Relaxed structures from a DFT study of Al on Si's site next to Be on Si's site in SiC (P63mc)

They can include metastable forms and reference structures, such as a clean host or a free molecule. Learned potentials proposed many of the starting structures, and made any amorphous part.

A periodic cell (AlBeC200Si198, charge -2, net moment 1 μB), relaxed in r2SCAN:
400
Lattice="15.3893 0 0 -7.6947 13.3275 0 0 0 20.1545" pbc="T T T"
Si 0.001 0.001 -0.001
Si 12.311 0.001 -0.001
Si -1.539 2.666 0
Si 1.538 2.666 -0.002
Si 10.771 2.666 -0.001
Si -3.079 5.332 0
Si -0.001 5.331 0
Si 3.077 5.33 -0.001
Si 6.156 5.33 -0.001
Si 9.233 5.331 -0.001
Si -4.618 7.997 -0.001
Si -1.54 7.997 -0.001
Si 1.538 7.997 -0.001
Si 4.617 7.996 -0.001
Si 7.695 7.997 -0.001
Si -6.155 10.663 -0.001
Si 3.077 10.662 -0.002
Si 6.156 10.662 -0.001
C 0 0 1.889
C 3.078 0 1.888
C 6.156 0 1.886
C 9.233 0 1.887
C 12.311 0 1.888
C -1.539 2.665 1.89
C 1.539 2.666 1.889
C 4.617 2.665 1.888
C 7.695 2.666 1.887
C 10.772 2.666 1.888
C -3.078 5.331 1.89
C 0 5.331 1.89
C 3.078 5.331 1.889
C 6.156 5.331 1.889
C 9.234 5.331 1.889
C -4.617 7.996 1.889
C -1.539 7.997 1.888
C 1.539 7.997 1.888
C 4.617 7.997 1.888
C 7.695 7.996 1.889
C -6.156 10.661 1.889
C -3.078 10.662 1.887
C 0 10.662 1.887
C 3.078 10.662 1.888
C 6.155 10.662 1.888
Si 0.002 1.777 2.523
Si 3.078 1.777 2.522
Si 6.156 1.777 2.519
Si 9.233 1.777 2.52
Si 12.312 1.777 2.52
Si -1.538 4.442 2.522
Si 1.54 4.441 2.523
Si 4.617 4.442 2.521
Si 7.694 4.442 2.521
Si 10.773 4.442 2.521
Si -3.078 7.108 2.521
Si 0 7.108 2.52
Si 3.078 7.108 2.52
Si 6.156 7.108 2.521
Si 9.234 7.108 2.521
Si -4.617 9.774 2.521
Si -1.539 9.774 2.52
Si 1.539 9.774 2.52
Si 4.617 9.774 2.52
Si 7.695 9.774 2.521
Si -6.155 12.439 2.521
Si -3.077 12.439 2.519
Si -0.001 12.439 2.519
Si 3.078 12.439 2.52
Si 6.156 12.439 2.52
C 0.002 1.777 4.416
C 3.079 1.776 4.414
C 6.159 1.775 4.411
C 9.235 1.776 4.413
C 12.312 1.776 4.413
C -1.538 4.442 4.415
C 1.54 4.441 4.416
C 4.618 4.442 4.413
C 7.696 4.442 4.415
C 10.774 4.442 4.416
C -3.077 7.107 4.416
C 0.001 7.108 4.413
C 3.079 7.109 4.412
C 6.156 7.108 4.415
C 9.234 7.108 4.415
C -4.616 9.773 4.415
C -1.537 9.773 4.413
C 1.54 9.773 4.414
C 4.617 9.773 4.414
C 7.695 9.773 4.415
C -6.155 12.438 4.413
C -3.075 12.437 4.411
C 0.001 12.438 4.414
C 3.078 12.438 4.414
C 6.155 12.438 4.412
Si 0 -0.001 5.042
Si 3.081 -0.001 5.042
Si 6.156 0 5.041
Si 9.234 -0.001 5.04
Si 12.313 -0.001 5.041
Si -1.537 2.663 5.042
Si 4.619 2.663 5.042
Si 7.695 2.664 5.04
Si 10.774 2.664 5.041
Si -3.075 5.33 5.043
Si 0.003 5.33 5.042
Si 3.079 5.331 5.042
Si 6.155 5.33 5.042
Si 9.234 5.33 5.041
Si -4.616 7.997 5.041
Si -1.537 7.996 5.041
Si 1.54 7.996 5.041
Si 4.617 7.996 5.041
Si 7.695 7.997 5.041
Si -6.155 10.663 5.042
Si -3.076 10.662 5.04
Si 0.001 10.662 5.04
Si 3.079 10.662 5.041
Si 6.156 10.662 5.041
Si 1.542 2.664 5.055
C 9.235 -0.001 6.927
C 12.312 -0.001 6.927
C 1.544 2.663 6.939
C 4.625 2.662 6.917
C 7.699 2.664 6.924
C 10.774 2.664 6.927
C 13.85 2.662 6.922
C -3.075 5.33 6.929
C 0.002 5.333 6.922
C 3.081 5.335 6.919
C 6.157 5.331 6.927
C 9.235 5.33 6.928
C -4.615 7.996 6.928
C -1.537 7.996 6.927
C 1.54 7.997 6.927
C 4.618 7.997 6.927
C 7.696 7.996 6.928
C -6.155 10.661 6.927
C -3.074 10.659 6.924
C 0.002 10.661 6.927
C 3.079 10.662 6.928
C 6.156 10.661 6.927
C -4.609 13.322 6.917
C -1.536 13.326 6.926
C 7.692 13.323 6.919
Si 1.544 0.871 7.576
Si 4.615 0.89 7.568
Si 7.694 0.888 7.562
Si 10.774 0.887 7.561
Si 13.856 0.888 7.562
Si -0.002 3.555 7.575
Si 3.096 3.558 7.576
Si 6.157 3.551 7.566
Si 9.235 3.552 7.561
Si 12.315 3.55 7.564
Si -1.534 6.218 7.564
Si 1.542 6.215 7.562
Si 4.616 6.219 7.565
Si 7.694 6.218 7.562
Si 10.775 6.218 7.561
Si -3.075 8.885 7.561
Si 0.002 8.884 7.561
Si 3.079 8.884 7.561
Si 6.156 8.885 7.561
Si 9.235 8.886 7.562
Si -4.613 11.551 7.566
Si -1.539 11.551 7.562
Si 1.54 11.55 7.56
Si 4.619 11.55 7.561
Si 7.695 11.551 7.565
C 1.545 0.79 9.421
C -0.067 3.593 9.432
C 3.167 3.598 9.421
C 6.178 3.553 9.449
C -4.605 11.532 9.449
C 4.618 0.888 9.452
C 7.697 0.887 9.453
C 10.773 0.887 9.455
C 13.853 0.887 9.454
C 9.238 3.553 9.454
C 12.3 3.551 9.457
C -1.542 6.232 9.457
C 1.542 6.218 9.454
C 4.626 6.235 9.456
C 7.698 6.22 9.454
C 10.774 6.219 9.455
C -3.075 8.882 9.454
C 0.002 8.885 9.455
C 3.079 8.886 9.455
C 6.156 8.885 9.454
C 9.235 8.882 9.454
C -1.537 11.549 9.453
C 4.616 11.549 9.455
C 7.686 11.535 9.456
C 1.54 11.55 9.454
Si 6.146 0.006 10.079
Si 9.232 0.001 10.078
Si 12.318 0.002 10.078
Al 1.579 2.643 10.077
Si -1.531 2.673 10.075
Si 4.619 2.672 10.104
Si 7.696 2.668 10.079
Si 10.771 2.666 10.078
Si -3.074 5.329 10.077
Si -0.003 5.32 10.075
Si 3.091 5.318 10.074
Si 6.156 5.325 10.079
Si 9.234 5.33 10.077
Si -4.615 7.997 10.077
Si -1.54 7.998 10.078
Si 1.54 7.989 10.078
Si 4.621 7.997 10.079
Si 7.696 7.996 10.078
Si -6.15 10.665 10.079
Si -3.079 10.66 10.079
Si -0.002 10.663 10.078
Si 3.078 10.662 10.078
Si 6.157 10.658 10.079
Si -7.677 13.323 10.074
Si -4.621 13.322 10.104
C 6.153 0.002 11.965
C 9.232 -0.001 11.967
C 1.431 2.728 12.026
C 4.621 2.674 11.959
C 7.699 2.664 11.968
C 10.77 2.664 11.968
C 13.84 2.664 11.97
C -3.077 5.33 11.968
C -0.004 5.341 11.97
C 3.08 5.335 11.969
C 6.154 5.336 11.968
C 9.234 5.331 11.967
C -4.617 7.996 11.967
C -1.539 7.999 11.968
C 1.54 7.999 11.968
C 4.617 8 11.968
C 7.694 7.997 11.967
C -3.075 10.659 11.968
C 0 10.664 11.967
C 3.077 10.663 11.968
C 6.153 10.66 11.968
C 9.229 10.661 11.968
C -4.622 13.32 11.959
C 4.616 13.326 11.968
C 7.692 13.324 11.969
Be 3.226 1.692 12.639
Si 0.004 1.768 12.623
Si 6.119 1.792 12.582
Si 9.227 1.778 12.596
Si 12.31 1.776 12.597
Si -1.532 4.439 12.597
Si 1.549 4.443 12.623
Si 4.608 4.406 12.586
Si 7.687 4.441 12.591
Si 10.772 4.442 12.594
Si -3.077 7.108 12.594
Si 0 7.11 12.597
Si 3.081 7.101 12.594
Si 6.155 7.104 12.593
Si 9.233 7.109 12.593
Si -4.619 9.781 12.591
Si -1.543 9.779 12.596
Si 1.537 9.774 12.595
Si 4.617 9.773 12.597
Si 7.698 9.777 12.593
Si -0.011 12.446 12.593
Si 3.076 12.44 12.595
Si 6.164 12.44 12.594
Si -6.129 12.465 12.586
Si -3.109 12.463 12.582
C -0.015 1.769 14.517
C 3.07 1.782 14.497
C 6.15 1.78 14.489
C 9.23 1.778 14.494
C 12.306 1.777 14.496
C -1.538 4.442 14.498
C 4.614 4.446 14.493
C 7.693 4.444 14.491
C 10.771 4.443 14.493
C 1.539 4.46 14.517
C -3.079 7.109 14.493
C -0.003 7.113 14.496
C 3.078 7.112 14.495
C 6.155 7.109 14.493
C 9.233 7.109 14.492
C -4.619 9.775 14.491
C -1.542 9.777 14.494
C 1.537 9.776 14.493
C 4.615 9.775 14.495
C 7.693 9.774 14.493
C -6.16 12.44 14.493
C -3.083 12.443 14.489
C -0.004 12.441 14.492
C 3.075 12.44 14.493
C 6.152 12.437 14.495
Si 3.07 0.034 15.09
Si 6.144 0.007 15.103
Si 9.228 0.001 15.111
Si 12.311 0 15.113
Si 1.56 2.654 15.089
Si 4.583 2.656 15.09
Si 7.681 2.664 15.107
Si 10.768 2.665 15.113
Si 13.851 2.662 15.119
Si -3.077 5.33 15.113
Si 0.003 5.333 15.119
Si 3.08 5.331 15.116
Si 6.147 5.327 15.108
Si 9.23 5.33 15.111
Si -4.618 8 15.111
Si -1.54 8.001 15.113
Si 1.539 7.997 15.113
Si 4.616 7.996 15.112
Si 7.692 7.998 15.111
Si -6.156 10.672 15.108
Si -3.083 10.674 15.107
Si -0.004 10.666 15.111
Si 3.076 10.663 15.113
Si 6.155 10.663 15.112
Si -7.693 13.326 15.116
C 6.153 0.002 17.002
C 9.231 0.001 17.005
C 12.31 0.001 17.006
C 1.532 2.669 17.005
C 4.617 2.669 17.004
C 7.692 2.667 17.003
C 10.77 2.667 17.006
C 13.845 2.668 17.012
C -3.08 5.332 17.006
C -0.004 5.335 17.012
C 3.079 5.334 17.011
C 6.155 5.332 17.005
C 9.232 5.332 17.004
C -4.618 7.997 17.004
C -1.541 7.998 17.006
C 1.538 7.998 17.006
C 4.616 7.997 17.006
C 7.694 7.997 17.005
C -3.08 10.663 17.003
C -0.002 10.664 17.005
C 3.076 10.663 17.005
C 6.155 10.662 17.006
C 9.232 10.662 17.005
C -4.62 13.325 17.004
C 7.692 13.325 17.011
Si 1.541 0.893 17.629
Si 4.61 0.893 17.626
Si 7.689 0.89 17.63
Si 10.77 0.889 17.633
Si 13.851 0.889 17.635
Si 0.002 3.553 17.633
Si 3.075 3.55 17.629
Si 6.149 3.553 17.63
Si 9.229 3.554 17.632
Si 12.31 3.555 17.636
Si -1.541 6.221 17.636
Si 1.539 6.219 17.635
Si 4.616 6.218 17.635
Si 7.692 6.219 17.632
Si 10.771 6.221 17.633
Si -3.08 8.889 17.632
Si -0.002 8.887 17.633
Si 3.077 8.885 17.633
Si 6.155 8.885 17.633
Si 9.232 8.888 17.632
Si -4.619 11.557 17.63
Si -1.543 11.555 17.63
Si 1.537 11.552 17.632
Si 4.616 11.551 17.633
Si 7.695 11.552 17.635
C 1.538 0.889 19.532
C 4.616 0.889 19.529
C 7.694 0.889 19.529
C 10.771 0.889 19.531
C 13.849 0.889 19.533
C -0.002 3.555 19.534
C 3.077 3.555 19.532
C 6.156 3.555 19.531
C 9.233 3.555 19.53
C 12.309 3.555 19.533
C -1.541 6.221 19.533
C 1.538 6.221 19.533
C 4.617 6.22 19.533
C 7.694 6.22 19.531
C 10.771 6.22 19.531
C -3.079 8.886 19.53
C -0.001 8.886 19.531
C 3.077 8.886 19.531
C 6.156 8.885 19.531
C 9.233 8.885 19.531
C -4.618 11.55 19.531
C 7.694 11.55 19.533
C -1.54 11.551 19.529
C 1.538 11.551 19.53
C 4.616 11.551 19.531
Si 3.077 0.001 20.151
Si 6.153 0.002 20.15
Si 9.232 0.001 20.152
Si 4.615 2.666 20.151
Si 7.693 2.667 20.152
Si -3.08 10.663 20.152
Si -0.002 10.663 20.152
